Q: What does r2SCAN give for NiAl2 in Fm-3m?
A: The calculated density is 4.17 g/cc, the energy above the lowest-energy combination of other phases is 89 meV per atom, the atomisation energy per atom is 4.39 eV per atom and the Fermi-level density of states is 0.42 per eV per atom.

Task: estimate the AMSET without the carriers' screening of phonons (r2SCAN's bands fitted to HSE06's, with spin-orbit coupling) result for KAlSb4 in Pnma.
Answer: ratio of POP to total scattering rate for holes in the pristine crystal at T = 600 K 88 %, ratio of the maximum p-type power factor along the best axis to the worst-axis power factor at the same carrier concentration (AMSET, 600 K) 8.9, AMSET best-axis power factor S²σ at optimal hole doping at 600 K 20.2 μW/(cm K²), electrical conductivity σ computed with AMSET for 10¹⁹ cm⁻³ hole doping at 600 K 116 S/cm and μ_h (p = 10¹⁹ cm⁻³, 600 K, AMSET) 72 cm²/(V s)

Task: estimate the r2SCAN result for Ti2ZnIn in P4/mmm.
Answer: formation enthalpy -0.3 eV per atom

Task: estimate the r2SCAN+rVV10 with the gap of HSE06, with independent particles result for γ-InSe in R3m.
Answer: largest principal static electronic refractive index n(0) 2.87 and single-oscillator energy E_0 3.4 eV

Task: estimate the r2SCAN result for Tm3InC in Pm-3m.
Answer: K_0 92 GPa

Task: estimate the r2SCAN+D4, with independent particles result for 1T-SiTe2.
Answer: optical constant k of the film at 193 nm 2.23 and n_film(193 nm) 1.33

Q: What does r2SCAN+U give for CaLaCrVO6 in Pc?
A: The K_0 is 190 GPa.

Q: What does Meep, on r2SCAN+rVV10 give for Heusler Co2TiSn in Fm-3m?
A: The extinction ratio of the wire grid at 365 nm is 38.3 dB and the pass-axis transmittance of the wire grid at 365 nm is 65 %.

Task: estimate the r2SCAN result for SrNdGaO4 in I4mm.
Answer: G-modulus 87 GPa and Young's modulus E 220 GPa

Q: What does Boltzmann equation in r2SCAN give for SrCu2GeSe4 in Ama2?
A: The off-diagonal fraction κ_OD/κ_L at 300 K (BTE, r2SCAN) is 15.00 %, the lattice thermal conductivity anisotropy ratio κ_max/κ_min at 300 K (BTE, r2SCAN) is 1.48, the κ_lat along the lowest-conductivity axis (T = 300 K, BTE, r²SCAN) is 1.00 W/(m K), the r2SCAN BTE mode-averaged phonon linewidth normalized by frequency at 300 K is 4.40 % and the mean phonon thermal conductivity at 300 K calculated with the r2SCAN functional is 1.31 W/(m K).

Task: estimate the AMSET without the carriers' screening of phonons (r2SCAN's bands fitted to HSE06's, with spin-orbit coupling) result for CdZnTe2 in I-42d.
Answer: Seebeck coefficient calculated with AMSET at 900 K and an electron concentration of 10¹⁹ cm⁻³ -178 μV K⁻¹, intrinsic electron–polar-phonon scattering rate at 900 K 81.5 per ps, polar optical phonon (POP) fraction of intrinsic electron scattering at 900 K 91 % and electrical conductivity at an electron concentration of 10¹⁹ cm⁻³ and 900 K (AMSET) 170 S/cm

Task: estimate the r2SCAN+rVV10, with independent particles result for CaIn2Bi in P4/mmm.
Answer: optical constant k of the film at 193 nm 1.98 and n_film(193 nm) 0.67

Q: What does r2SCAN give for Fe2TiAl in Fm-3m?
A: The maximum magnetic moment on an individual atom is 0.79 μB, the magnetization is 0.24 T, the magnitude of the spin polarization at the Fermi level is 94 % and the energy gain of the FM state over the most stable alternative spin configuration is 27 meV per magnetic atom.
Measurements on Fe2TiAl (phase not stated) find a saturation moment per atom of 0.0275 μB (4.2 K).

Q: What does Boltzmann equation in r2SCAN, with Be's mass set to 65.4 give for Zn3BeSe4 in P-43m (temperature: 300, grain: 20, mass of: Be, mass: 65.4)?
A: The direction-averaged κ_L (20 nm grains, 300 K, r²SCAN phonon BTE, one element's mass changed) is 3.76 W/(m K).

Q: What does r2SCANh give for Ba3SnN in P21/c?
A: The calculated electronic band gap is 0.5 eV.

Q: What does r2SCAN give for Ca5VO6 in C2/m?
A: The calculated density is 3.70 g/cc and the energy above the lowest-energy combination of other phases is 34 meV per atom.

Q: What does Boltzmann equation in the hybrid HSE06 give for scheelite HfGeO4?
A: The coherence fraction κ_C/κ_L at 300 K (HSE06, BTE) is 3.01 %, the lattice thermal conductivity anisotropy ratio κ_max/κ_min at 300 K (BTE, HSE06) is 1.43, the lattice thermal conductivity along the least conductive direction at 300 K (BTE, HSE06) is 9.59 W/(m K), the mean relative phonon linewidth at 300 K (BTE, HSE06) is 1.09 % and the average lattice thermal conductivity at 300 K (HSE06) is 12.4 W/(m K).

Task: estimate the HSE06 result for 1T-ZrS2.
Answer: calculated electronic band gap 1.8 eV
When it is measured, the band gap is 1.68 eV (C6, indirect).

Q: What does r2SCAN give for Fe5Pt in Cmmm?
A: The maximum magnetic moment on an individual atom is 2.98 μB, the magnetization is 2.27 T, the magnitude of the spin polarization at the Fermi level is 31 % and the energy gain of the FM state over the most stable alternative spin configuration is 192 meV per magnetic atom.

Task: estimate the r2SCAN+U result for PrMn2O5 in Pbam.
Answer: K_0 167 GPa

Task: estimate the HSE06 result for Ba4CaTi5O15 in P4/mmm.
Answer: hole Fermi surface complexity factor (HSE06) 1.9, smallest principal hole effective mass (HSE06) 1.80 m₀, HSE06-calculated hole mass m_h along the highest-mass direction 4.86 m₀, HSE06 minimum direct VB1–VB2 splitting near the VBM 0.01 eV, assured N_v*K* for holes (HSE06) 1.6 and assured DOS mass m_d* for holes from HSE06 2.91 m₀

Task: estimate the r2SCAN result for CuGaGeTe4 in I-4.
Answer: κ_L along the highest-κ direction at 300 K (r2SCAN, BTE) 4.96 W/(m K)

Q: What does HSEsol give for MgHgTe2 in R3m?
A: The high-frequency dielectric constant is 7.77, the frequency of the lowest Γ-point optical mode is 29 cm-1 and the frequency of the highest optical mode at the Γ point (LO–TO splitting included) is 274 cm-1.

Q: What does optB86b-vdW give for Y2InGe2 in P4/mbm?
A: The net spin moment is 0.0 μB per atom.